Relaxed structures from a DFT study of interstitial H near the interface of HfO2/SiO2 on Si(001) (model 2)

They can include metastable forms and reference structures, such as a clean host or a free molecule. Learned potentials proposed many of the starting structures, and made any amorphous part.

A periodic cell (H5Hf33O130Si122, charge +1), relaxed in r2SCAN:
290
Lattice="10.8885 0 0 0 10.8885 0 -0.2638 -0.329 39.0348" pbc="T T T"
O 2.727 8.048 0.222
O 7.938 7.974 0.168
O 2.648 2.559 0.322
Si 9.007 9.165 0.54
Si 7.328 1.617 0.624
Si 1.636 6.877 0.583
Si 1.557 1.412 0.731
Si 8.953 3.426 0.706
Si 6.834 6.867 0.67
Si 3.827 9.172 0.718
Si 3.728 3.694 0.78
Si 10.761 8.011 1.718
Si 5.444 2.512 1.844
Si 10.753 2.521 1.946
Si 8.015 5.225 1.901
Si 2.657 10.71 2.022
Si 8.076 10.748 2.021
Si 2.606 5.298 2.051
Si 5.352 8.019 2.061
Si 9.45 6.627 3.189
Si 1.204 9.324 3.248
Si 4.075 1.19 3.299
Si 1.192 3.93 3.329
Si 6.678 3.905 3.312
Si 9.501 1.135 3.375
Si 4.009 6.616 3.388
Si 6.683 9.421 3.381
Si 8.081 2.54 4.65
Si 2.647 2.562 4.622
Si 2.59 7.995 4.648
Si 8.098 7.992 4.615
Si 5.349 5.24 4.718
Si 10.75 5.302 4.668
Si 5.334 10.741 4.75
Si 10.826 10.664 4.713
Si 1.31 1.18 6.008
Si 9.413 3.915 6.027
Si 1.252 6.637 6.026
Si 6.733 6.633 6.008
Si 3.947 9.349 6.04
Si 9.432 9.326 6.046
Si 6.727 1.21 6.054
Si 3.972 3.899 6.058
Si 10.813 2.543 7.352
Si 5.365 2.56 7.412
Si 2.612 5.282 7.394
Si 8.065 5.276 7.393
Si 5.341 7.979 7.366
Si 10.797 7.979 7.407
Si 2.622 10.717 7.412
Si 8.07 10.712 7.394
Si 4.006 1.182 8.744
Si 9.446 1.196 8.733
Si 1.26 3.908 8.741
Si 6.702 9.332 8.736
Si 6.718 3.935 8.781
Si 3.981 6.638 8.764
Si 9.429 6.621 8.755
Si 1.257 9.35 8.771
Si 2.651 2.558 10.077
Si 8.127 2.585 10.118
Si 5.342 5.286 10.136
Si 10.773 5.252 10.107
Si 2.629 8.007 10.145
Si 8.067 7.98 10.108
Si 5.352 10.696 10.089
Si 10.749 10.689 10.107
Si 1.257 1.186 11.369
Si 6.753 1.171 11.388
Si 4.002 3.896 11.482
Si 1.219 6.62 11.457
Si 6.722 6.638 11.498
Si 9.389 9.333 11.509
Si 4.011 9.376 11.507
Si 9.463 3.941 11.56
Si 0.013 2.522 12.813
Si 5.432 2.495 12.762
Si 2.593 5.271 12.79
Si 8.027 10.74 12.84
Si 2.579 10.773 12.768
Si 8.04 5.293 12.929
Si 10.733 7.942 12.864
Si 5.416 8.038 12.87
Si 9.485 1.181 14.118
Si 3.959 1.255 14.101
Si 4 6.626 14.092
Si 1.251 9.36 14.103
Si 6.714 3.812 14.243
Si 1.359 3.857 14.241
Si 6.658 9.485 14.329
Si 9.335 6.69 14.367
Si 4.95 4.901 15.324
Si 3.379 3.123 15.434
Si 10.523 4.929 15.395
Si 2.807 8.17 15.366
Si 10.643 10.54 15.448
Si 8.365 2.655 15.541
Si 4.867 10.544 15.552
Si 8.275 8.466 15.703
O 9.411 3.852 15.92
O 3.865 9.296 15.921
O 9.521 9.477 16.037
H 0.406 0.291 16.626
O 2.099 7.45 16.648
H 5.25 5.252 16.744
O 0.409 5.343 16.752
O 8.037 1.881 16.946
O 5.046 0.399 17.01
O 3.786 2.718 17.009
O 7.561 8.318 17.2
Si 1.175 6.486 17.528
Si 4.64 1.69 17.916
O 0.024 7.398 18.208
Si 7.595 1.458 18.444
O 7.564 10.708 18.538
O 6.075 2.066 18.623
O 2.101 5.651 18.578
Si 7.574 9.096 18.624
O 3.87 7.461 19.128
O 3.582 1.502 19.168
O 6.333 8.52 19.537
O 8.88 8.595 19.467
O 4.191 9.98 19.456
O 8.64 2.038 19.557
Si 10.35 7.917 19.61
Si 3.053 6.202 19.738
Si 4.764 8.552 19.916
Si 3.64 0.352 20.266
O 4.158 5.176 20.28
O 0.572 8.791 20.332
O 10.478 3.804 20.596
O 9.982 6.601 20.564
Si 9.647 2.396 20.802
O 6.772 5.815 20.774
O 2.23 -0.114 20.981
O 10.727 1.149 20.997
O 2.016 6.583 20.962
Si 5.411 5.127 21.295
O 4.568 0.723 21.526
O 4.273 8.378 21.479
O 5.575 3.576 21.687
Hf 8.26 6.736 21.669
Hf 1.956 8.534 21.75
O 6.986 10.501 21.743
Hf 0.249 5.264 21.816
Si 1.01 0.559 21.931
O 8.79 2.451 22.196
O 9.118 8.669 22.254
Si 5.696 0.257 22.538
O 6.834 7.983 22.656
Si 7.712 9.385 22.683
O 0.673 10.041 22.724
O 9.175 5.466 22.795
O 5.082 5.769 22.818
O 1.647 1.616 22.931
O 0.568 7.385 23.019
O 0.001 3.776 23.108
O 2.061 5.044 23.166
O 6.096 1.525 23.485
Hf 5.403 3.557 23.619
Hf 4.928 7.739 23.627
O 2.925 8.22 23.567
O 5.406 10.021 23.712
Hf 9.115 3.359 23.913
Hf 10.364 8.888 24.043
Hf 1.632 3.213 24.134
O 8.149 10.08 24.084
O 3.696 2.796 24.331
O 7.196 4.015 24.29
Hf 1.965 6.583 24.493
O 8.951 7.751 25.016
Hf 6.692 0.388 25.232
O -0.116 2.437 25.226
O 3.829 6.552 25.197
O 8.27 1.883 25.278
O 6.158 7.517 25.306
O 0.652 5.263 25.396
O 0.082 10.283 25.431
O 0.663 7.862 25.672
O 5.224 4.347 25.897
O 9.109 4.495 25.938
Hf 9.963 6.359 26.142
O 5.843 1.925 26.198
O 2.062 3.367 26.158
Hf 9.814 0.854 26.28
Hf 3.92 2.691 26.433
Hf 7.184 3.582 26.389
Hf 7.493 8.568 26.483
O 5.726 10.01 26.456
O 8.219 10.5 26.563
Hf 5.183 6.271 26.747
Hf 0.239 3.734 27.027
Hf 1.201 9.444 27.138
O 3.302 0.893 27.194
O 3.084 8.756 27.311
O 6.89 5.234 27.529
O 8.978 7.587 27.52
O 9.742 2.338 27.696
O 0.049 0.053 27.899
O -0.167 5.582 27.899
O 6.26 7.752 27.883
Hf 4.523 10.092 28.133
O 3.826 6.126 28.233
O 7.283 2.794 28.313
O 3.845 3.387 28.351
O 1.126 2.713 28.532
O 0.781 8.088 28.552
O 6.48 10.076 29.104
Hf 2.826 1.708 29.158
Hf 2.746 7.612 29.243
O 2.401 10.306 29.233
O 4.668 0.868 29.334
Hf 9.945 7.141 29.301
Hf 10.494 1.396 29.432
Hf 6.625 1.258 29.546
Hf 7.187 4.516 29.478
O 8.627 0.745 29.715
O 4.426 8.589 29.664
O 8.885 5.464 29.785
Hf 6.363 8.086 29.934
Hf 4.104 4.657 29.984
O 5.891 5.972 29.975
O 8.51 8.367 30.144
O 5.701 3.19 30.247
O 1.39 1.267 30.526
O 2.685 5.946 30.49
O 10.537 10.337 30.778
O 2.943 3.134 30.868
O 10.46 2.883 31.045
O -0.114 6.487 31.01
O 1.986 8.249 31.11
Hf 1.657 10.208 31.177
Hf 8.563 10.23 31.23
O 7.872 3.845 31.409
O 6.924 1.138 31.509
Hf 9.753 4.772 31.586
O 6.727 9.268 31.688
O 3.459 -0.201 31.991
Hf 1.351 2.71 32.032
O 4.95 4.661 32.142
Hf 6.301 2.939 32.244
Hf 1.603 6.551 32.257
O 5.527 7.317 32.443
O 0.841 4.601 32.478
O 1.087 0.696 32.911
Si 4.809 5.975 33.106
Si 6.205 8.657 33.1
O 8.867 10.335 33.203
O 9.023 5.41 33.284
O 3.265 6.303 33.322
Si 4.154 -0.011 33.402
O 4.941 1.471 33.398
O 0.606 7.596 33.595
O 5.138 9.664 33.794
O 7.428 8.411 34.129
O 6.543 3.32 34.18
H 5.159 1.806 34.283
Si 1.592 0.878 34.436
O 1.601 2.579 34.38
O 5.683 5.792 34.443
O 3.058 0.22 34.594
Si 8.565 9.529 34.582
Si 9.27 5.148 34.851
O 10.217 3.812 34.959
Si 0.057 7.642 35.102
Si 6.418 4.563 35.2
O 9.925 8.9 35.208
Si 0.816 3.56 35.526
O 10.057 6.361 35.532
O 0.665 0.393 35.639
O 1.654 4.896 35.736
O 7.904 4.956 35.681
O 7.894 10.395 35.792
O 1.353 7.542 36.102
O 5.47 4.262 36.462
Si 1.942 6.16 36.748
O 0.72 2.659 36.857
O 3.559 6.176 36.917
Si 0.182 1.131 37.019
O 9.472 1.099 37.1
Si 8.316 -0.03 37.292
Si 4.681 5.173 37.548
O 7.073 0.66 38.093
O 1.145 5.858 38.135
O 8.965 9.632 38.146
O 0.822 0.444 38.318
H 9.062 3.491 38.355
O 3.922 4.082 38.436
O 5.77 6.028 38.371
H 4.191 9.436 38.543

A periodic cell (H5Hf33O130Si122, charge +1), relaxed in r2SCAN:
290
Lattice="10.8885 0 0 0 10.8885 0 -0.2638 -0.329 39.0348" pbc="T T T"
O 7.935 8.013 0.227
O 2.708 8.17 0.322
O 2.643 2.61 0.368
Si 8.99 9.217 0.593
Si 7.311 1.662 0.66
Si 6.828 6.908 0.723
Si 1.617 7.01 0.721
Si 1.546 1.485 0.837
Si 8.937 3.476 0.756
Si 3.712 3.773 0.794
Si 3.834 9.274 0.802
Si 10.737 8.108 1.821
Si 5.434 2.592 1.87
Si 10.742 2.603 2.019
Si 8.014 5.28 1.959
Si 2.606 5.37 2.101
Si 5.353 8.079 2.11
Si 2.66 10.793 2.115
Si 8.067 10.809 2.068
Si 9.439 6.688 3.255
Si 1.199 9.406 3.329
Si 9.492 1.197 3.427
Si 4.082 1.281 3.357
Si 1.191 4.008 3.388
Si 6.67 3.964 3.359
Si 4.01 6.68 3.44
Si 6.683 9.481 3.431
Si 2.644 2.636 4.678
Si 8.072 2.599 4.696
Si 10.747 5.371 4.727
Si 2.588 8.056 4.702
Si 8.09 8.054 4.673
Si 5.348 5.302 4.767
Si 10.817 10.74 4.779
Si 5.335 10.809 4.793
Si 1.309 1.25 6.061
Si 6.727 1.268 6.103
Si 3.971 3.966 6.11
Si 9.409 3.973 6.07
Si 1.252 6.699 6.079
Si 6.729 6.693 6.058
Si 3.947 9.414 6.082
Si 9.429 9.387 6.099
Si 10.809 2.607 7.399
Si 2.609 5.343 7.443
Si 8.063 5.333 7.435
Si 5.337 8.04 7.409
Si 8.067 10.769 7.441
Si 5.363 2.618 7.455
Si 10.795 8.038 7.453
Si 2.62 10.776 7.453
Si 4.006 1.237 8.783
Si 9.445 1.252 8.774
Si 1.258 3.966 8.784
Si 6.718 3.989 8.82
Si 3.98 6.697 8.805
Si 9.43 6.675 8.794
Si 1.258 9.406 8.81
Si 6.7 9.387 8.778
Si 2.649 2.61 10.111
Si 10.771 5.307 10.147
Si 8.067 8.031 10.142
Si 5.349 10.749 10.127
Si 10.748 10.74 10.141
Si 8.125 2.638 10.154
Si 5.341 5.339 10.17
Si 2.628 8.062 10.184
Si 1.26 1.231 11.397
Si 6.753 1.222 11.42
Si 4.001 3.945 11.511
Si 1.221 6.672 11.491
Si 6.725 6.686 11.527
Si 4.011 9.426 11.543
Si 9.391 9.381 11.539
Si 9.463 3.989 11.593
Si 2.576 -0.068 12.8
Si 5.429 2.544 12.789
Si 0.014 2.563 12.835
Si 2.592 5.316 12.819
Si 8.028 -0.103 12.864
Si 10.735 7.991 12.894
Si 5.419 8.082 12.895
Si 8.037 5.338 12.957
Si 9.488 1.222 14.138
Si 3.961 1.299 14.126
Si 4.005 6.668 14.112
Si 1.253 9.406 14.135
Si 1.362 3.891 14.26
Si 6.71 3.858 14.269
Si 6.665 9.524 14.347
Si 9.34 6.728 14.387
Si 4.948 4.945 15.355
Si 10.52 4.956 15.405
Si 2.814 8.208 15.383
Si 3.382 3.163 15.465
Si 10.64 10.584 15.477
Si 8.359 2.691 15.552
Si 4.875 10.58 15.564
Si 8.281 8.497 15.713
O 9.403 3.888 15.938
O 3.871 9.335 15.937
O 9.518 9.515 16.056
H 0.395 0.336 16.658
O 2.115 7.472 16.658
H 5.25 5.299 16.773
O 0.428 5.354 16.75
O 8.022 1.899 16.942
O 5.061 0.436 17.016
O 3.795 2.756 17.037
O 7.565 8.325 17.2
Si 1.191 6.498 17.527
Si 4.649 1.715 17.933
O 0.03 7.407 18.19
Si 7.597 1.466 18.443
O 7.56 10.716 18.527
O 6.083 2.085 18.642
O 2.118 5.65 18.561
Si 7.589 9.105 18.623
O 3.913 7.432 19.108
O 3.587 1.492 19.172
O 8.906 8.616 19.45
O 4.204 9.959 19.426
O 8.661 2.033 19.537
O 6.358 8.516 19.538
Si 10.363 7.914 19.599
Si 3.082 6.181 19.72
Si 4.785 8.537 19.899
O 4.178 5.137 20.247
Si 3.655 0.325 20.25
O 0.599 8.77 20.319
O 9.995 6.584 20.532
O 10.507 3.783 20.569
O 6.794 5.788 20.723
Si 9.676 2.377 20.779
O 2.049 6.566 20.944
O 2.25 -0.148 20.963
O -0.139 1.121 20.959
Si 5.441 5.091 21.251
O 4.593 0.687 21.504
O 4.29 8.363 21.459
O 5.619 3.543 21.645
Hf 8.277 6.698 21.642
Hf 1.981 8.51 21.737
O 7.017 10.47 21.702
Hf 0.271 5.244 21.792
Si 1.023 0.526 21.903
O 8.819 2.421 22.169
O 9.145 8.623 22.214
Si 5.731 0.224 22.505
O 6.859 7.955 22.622
Si 7.746 9.353 22.639
O 0.685 10.013 22.7
O 9.197 5.435 22.767
O 5.116 5.736 22.773
O 1.664 1.585 22.895
O 0.591 7.353 22.992
O 0.024 3.753 23.078
O 2.082 5.018 23.128
O 6.134 1.492 23.451
Hf 5.442 3.521 23.579
Hf 4.954 7.694 23.595
O 2.952 8.19 23.552
O 5.451 9.989 23.682
Hf 9.144 3.32 23.89
Hf 10.379 8.849 24.017
O 8.207 10.056 24.028
Hf 1.66 3.182 24.091
O 3.726 2.755 24.265
O 7.23 3.973 24.267
Hf 1.988 6.546 24.467
O 8.969 7.714 24.995
O 3.86 6.484 25.144
Hf 6.726 0.334 25.192
O 8.298 1.831 25.237
O -0.092 2.392 25.179
O 6.188 7.451 25.263
O 0.683 5.218 25.37
O 0.124 10.237 25.402
O 0.677 7.813 25.644
O 5.254 4.275 25.838
O 9.14 4.453 25.91
O 2.09 3.307 26.111
Hf 9.988 6.322 26.123
Hf 9.838 0.8 26.228
O 5.881 1.856 26.178
Hf 3.95 2.614 26.362
Hf 7.213 3.523 26.375
O 5.752 9.943 26.401
Hf 7.502 8.51 26.456
O 8.247 10.437 26.511
Hf 5.213 6.194 26.695
Hf 0.261 3.694 26.976
O 3.337 0.809 27.122
Hf 1.234 9.397 27.112
O 3.104 8.633 27.241
O 6.889 5.165 27.504
O 8.97 7.516 27.498
O 9.741 2.3 27.629
O 6.241 7.693 27.835
O 0.049 0 27.867
O -0.14 5.533 27.873
Hf 4.534 9.999 28.068
O 3.843 6.004 28.175
O 7.29 2.733 28.301
O 3.884 3.289 28.271
O 1.133 2.652 28.467
O 0.775 8.039 28.521
O 6.46 10.004 29.048
Hf 2.828 1.641 29.074
O 2.377 10.21 29.067
Hf 2.755 7.468 29.154
O 4.635 0.748 29.338
Hf 9.927 7.094 29.293
Hf 10.45 1.367 29.355
Hf 6.605 1.202 29.521
Hf 7.182 4.432 29.5
O 8.615 0.648 29.612
O 4.396 8.5 29.612
O 8.869 5.419 29.745
Hf 4.125 4.583 29.915
O 5.897 5.923 29.946
Hf 6.362 8.023 29.887
O 8.492 8.324 30.104
O 5.685 3.099 30.225
O 2.667 5.825 30.44
O 1.364 1.163 30.461
O 2.962 3.064 30.706
O 10.491 10.285 30.848
O 10.426 2.899 30.864
Hf 1.591 10.031 30.929
O -0.177 6.44 31.027
O 1.957 8.096 31
Hf 8.493 10.231 31.235
O 7.821 3.804 31.397
O 7.012 1.063 31.464
Hf 9.669 4.713 31.565
O 6.706 9.201 31.634
Hf 1.329 2.743 31.804
O 4.925 4.631 32.089
Hf 1.572 6.481 32.228
O 3.021 10.478 32.166
Hf 6.133 2.799 32.293
O 5.397 7.347 32.438
O 0.805 4.539 32.46
O 4.666 1.529 32.854
Si 4.778 5.941 33.061
Si 6.106 8.693 33.059
O 1.071 1.373 33.237
O 8.775 10.344 33.211
Si 4.057 0.111 33.279
O 9.038 5.307 33.327
O 3.217 6.179 33.319
O 0.604 7.497 33.618
O 5.098 9.808 33.646
O 7.303 8.443 34.13
O 6.474 3.278 34.183
O 5.711 5.778 34.364
O 3.148 0.376 34.646
Si 8.472 9.53 34.578
Si 1.733 1.096 34.656
Si 9.265 5.11 34.894
O 2.012 2.778 35.099
O 10.307 3.826 35.087
Si 0.005 7.642 35.1
O 9.861 8.892 35.146
Si 6.382 4.541 35.168
H 2.91 3.079 35.317
O 10.01 6.361 35.568
O 7.881 4.875 35.691
O 0.753 0.604 35.809
O 7.848 10.373 35.833
Si 0.768 3.728 35.933
O 1.629 5.043 35.998
O 1.273 7.666 36.155
O 5.369 4.374 36.425
Si 1.918 6.376 36.906
O 3.541 6.359 37.046
O 9.415 1.107 37.124
Si 0.114 1.216 37.185
O 0.532 2.803 37.212
Si 8.266 -0.028 37.321
Si 4.651 5.269 37.574
O 7.042 0.675 38.142
O 8.944 9.655 38.186
O 1.085 6.048 38.261
H 9.039 3.552 38.408
O 3.857 4.158 38.423
O 5.783 6.036 38.423
O 0.74 0.485 38.463
H 4.186 9.539 38.62

A periodic cell (H5Hf33O130Si122, charge +1), relaxed in r2SCAN:
290
Lattice="10.8885 0 0 0 10.8885 0 -0.2638 -0.329 39.0348" pbc="T T T"
O 7.947 7.995 0.178
O 2.736 8.079 0.243
O 2.665 2.571 0.343
Si 7.354 1.639 0.637
Si 1.645 6.905 0.606
Si 9.02 9.181 0.558
Si 8.974 3.445 0.72
Si 6.843 6.886 0.675
Si 3.838 9.194 0.747
Si 1.576 1.43 0.773
Si 3.736 3.72 0.798
Si 10.771 8.032 1.739
Si 5.46 2.534 1.849
Si 8.029 5.245 1.907
Si 10.766 2.542 1.97
Si 8.088 10.765 2.035
Si 2.612 5.319 2.07
Si 5.368 8.036 2.076
Si 2.674 10.729 2.057
Si 9.459 6.644 3.203
Si 4.095 1.216 3.317
Si 6.693 3.925 3.32
Si 1.203 3.951 3.35
Si 1.213 9.341 3.27
Si 9.512 1.151 3.392
Si 4.02 6.635 3.402
Si 6.695 9.441 3.396
Si 2.66 2.582 4.637
Si 8.108 8.009 4.628
Si 8.091 2.558 4.661
Si 5.362 5.257 4.727
Si 10.756 5.321 4.684
Si 2.6 8.011 4.664
Si 10.835 10.682 4.731
Si 5.347 10.76 4.764
Si 1.322 1.198 6.021
Si 9.422 3.931 6.039
Si 6.743 6.65 6.019
Si 1.262 6.653 6.039
Si 6.739 1.228 6.067
Si 3.984 3.918 6.07
Si 9.442 9.342 6.06
Si 3.957 9.367 6.051
Si 5.375 2.576 7.423
Si 10.822 2.559 7.362
Si 2.621 5.298 7.404
Si 8.073 5.292 7.403
Si 5.349 7.995 7.375
Si 10.806 7.993 7.418
Si 2.631 10.733 7.423
Si 8.079 10.727 7.405
Si 9.455 1.211 8.742
Si 6.71 9.347 8.744
Si 4.015 1.197 8.753
Si 1.268 3.923 8.75
Si 6.726 3.95 8.79
Si 9.437 6.635 8.764
Si 3.989 6.654 8.772
Si 1.265 9.365 8.78
Si 2.658 2.572 10.084
Si 8.134 2.598 10.125
Si 5.348 5.3 10.142
Si 10.78 5.266 10.115
Si 8.074 7.993 10.114
Si 5.359 10.709 10.097
Si 10.756 10.702 10.113
Si 2.636 8.021 10.153
Si 1.264 1.198 11.373
Si 6.76 1.184 11.393
Si 4.008 3.909 11.486
Si 1.226 6.634 11.463
Si 6.728 6.651 11.502
Si 9.396 9.345 11.514
Si 4.017 9.388 11.514
Si 9.469 3.953 11.566
Si 2.583 -0.104 12.772
Si 0.018 2.531 12.816
Si 5.436 2.506 12.765
Si 2.598 5.282 12.795
Si 8.033 10.75 12.844
Si 8.042 5.303 12.931
Si 5.422 8.049 12.874
Si 10.738 7.954 12.867
Si 9.49 1.19 14.121
Si 3.963 1.266 14.102
Si 4.005 6.637 14.094
Si 1.256 9.371 14.106
Si 6.717 3.822 14.245
Si 1.363 3.866 14.242
Si 6.664 9.494 14.33
Si 9.337 6.7 14.366
Si 4.954 4.912 15.328
Si 3.383 3.134 15.435
Si 10.521 4.935 15.388
Si 2.811 8.179 15.366
Si 8.364 2.661 15.54
Si 10.646 10.549 15.453
Si 4.872 10.552 15.549
Si 8.279 8.472 15.704
O 9.409 3.859 15.916
O 3.87 9.305 15.919
O 9.524 9.484 16.038
H 0.407 0.299 16.631
O 2.1 7.456 16.643
O 0.406 5.35 16.742
H 5.255 5.262 16.747
O 8.033 1.885 16.942
O 5.054 0.408 17.003
O 3.794 2.729 17.007
O 7.565 8.318 17.197
Si 1.175 6.489 17.52
Si 4.643 1.695 17.913
O 0.023 7.404 18.195
Si 7.595 1.456 18.441
O 7.566 10.707 18.529
O 6.076 2.068 18.622
O 2.101 5.64 18.555
Si 7.572 9.096 18.622
O 3.893 7.425 19.096
O 3.577 1.493 19.153
O 4.154 9.957 19.416
O 8.643 2.028 19.549
O 6.324 8.532 19.529
O 8.871 8.584 19.47
Si 10.349 7.914 19.601
Si 3.06 6.179 19.716
Si 4.75 8.541 19.887
Si 3.634 0.335 20.243
O 4.156 5.142 20.256
O 0.567 8.792 20.321
O 9.986 6.594 20.546
O 10.477 3.782 20.59
O 6.768 5.804 20.741
Si 9.647 2.376 20.8
O 2.023 6.574 20.934
O 2.232 -0.122 20.975
O 10.727 1.128 20.991
Si 5.414 5.105 21.267
O 4.249 8.369 21.445
O 4.589 0.701 21.482
Hf 8.254 6.729 21.638
O 5.596 3.558 21.666
Hf 1.965 8.516 21.725
Hf 0.238 5.247 21.809
O 7.001 10.499 21.782
Si 1.01 0.541 21.927
O 8.786 2.419 22.189
O 9.103 8.672 22.279
Si 5.675 0.234 22.538
O 6.809 7.953 22.615
Si 7.68 9.349 22.71
O 0.68 10.02 22.718
O 9.158 5.455 22.76
O 5.074 5.745 22.789
O 1.64 1.6 22.929
O 0.569 7.35 22.986
O -0.021 3.766 23.108
O 2.048 5.018 23.134
O 6.049 1.504 23.496
O 2.908 8.195 23.543
Hf 5.399 3.569 23.599
Hf 4.912 7.733 23.606
O 5.343 9.984 23.678
Hf 9.098 3.322 23.912
Hf 10.395 8.841 24.025
Hf 1.609 3.198 24.13
O 8.029 9.972 24.17
O 3.686 2.825 24.318
O 7.191 3.993 24.283
Hf 1.967 6.552 24.47
O 8.966 7.693 24.968
O -0.14 2.405 25.211
O 3.824 6.539 25.179
Hf 6.656 0.396 25.25
O 8.255 1.856 25.273
O 6.147 7.52 25.262
O 0.666 5.22 25.38
O 0.046 10.238 25.434
O 0.667 7.82 25.632
O 5.225 4.375 25.868
O 9.1 4.476 25.923
Hf 9.979 6.331 26.126
O 5.829 1.95 26.207
O 2.036 3.311 26.158
Hf 9.799 0.829 26.29
Hf 3.929 2.754 26.404
Hf 7.176 3.594 26.399
Hf 7.545 8.567 26.381
O 5.685 10.035 26.45
O 8.2 10.502 26.591
Hf 5.187 6.305 26.737
Hf 0.213 3.704 27.02
Hf 1.187 9.406 27.145
O 3.094 8.795 27.232
O 3.341 0.976 27.271
O 6.856 5.235 27.536
O 8.988 7.573 27.473
O 9.729 2.313 27.695
O 6.315 7.779 27.807
O 0.069 0.048 27.898
O 10.697 5.537 27.883
Hf 4.487 10.143 28.123
O 7.255 2.801 28.32
O 3.87 3.513 28.318
O 3.852 6.214 28.25
O 1.101 2.739 28.55
O 0.758 7.999 28.488
O 6.474 10.144 29.076
Hf 2.893 1.904 29.157
O 2.321 10.037 29.211
Hf 9.938 7.106 29.287
Hf 2.737 7.717 29.263
Hf 10.519 1.384 29.442
O 4.596 0.844 29.462
Hf 7.172 4.503 29.509
Hf 6.594 1.283 29.582
O 4.474 8.621 29.632
O 8.616 0.799 29.716
O 8.876 5.438 29.77
Hf 6.429 8.142 29.819
Hf 4.144 4.805 29.986
O 5.944 6.053 29.992
O 8.566 8.434 30.074
O 5.646 3.223 30.256
O 1.518 1.256 30.499
O 2.722 6.043 30.527
O 2.906 3.297 30.806
O 10.518 10.456 30.811
O -0.154 6.428 31.01
O 10.508 2.845 31.052
O 1.836 8.218 31.102
Hf 1.63 10.174 31.144
Hf 8.534 10.291 31.239
O 7.846 3.792 31.379
O 6.92 1.106 31.538
Hf 9.704 4.71 31.581
O 6.778 9.17 31.665
Hf 1.41 2.747 32.005
O 4.96 4.773 32.142
O 3.401 10.356 32.052
Hf 6.152 2.921 32.302
Hf 1.553 6.527 32.263
O 0.809 4.578 32.505
O 5.311 7.467 32.668
O 1.202 0.733 32.934
O 4.585 1.695 32.897
Si 4.299 0.161 33.139
Si 6.205 8.732 33.122
Si 4.732 6.017 33.19
O 8.857 10.348 33.218
O 9.012 5.37 33.292
O 3.161 6.212 33.401
O 0.579 7.612 33.596
O 5.368 10.006 33.745
O 6.551 3.325 34.181
O 7.413 8.426 34.159
O 1.614 2.625 34.434
Si 1.605 0.969 34.452
O 5.629 5.775 34.501
O 3.182 0.306 34.582
Si 8.555 9.541 34.595
Si 9.247 5.15 34.864
O 10.204 3.82 35.024
Si 0.04 7.654 35.102
Si 6.398 4.543 35.215
O 9.926 8.928 35.224
H 3.434 -0.152 35.398
O 10.035 6.376 35.529
Si 0.804 3.595 35.577
O 0.84 0.374 35.709
O 7.882 4.968 35.696
O 1.643 4.923 35.779
O 7.886 10.393 35.816
O 1.343 7.568 36.104
O 5.475 4.25 36.504
Si 1.944 6.196 36.765
O 0.742 2.662 36.891
O 3.563 6.208 36.927
Si 0.232 1.129 37.055
O 9.527 1.069 37.053
Si 8.342 -0.026 37.297
Si 4.683 5.192 37.556
O 7.12 0.689 38.104
O 1.149 5.9 38.155
O 8.993 9.649 38.168
O 0.848 0.444 38.361
H 9.089 3.492 38.365
O 5.768 6.054 38.382
O 3.901 4.126 38.457
H 4.194 9.467 38.566
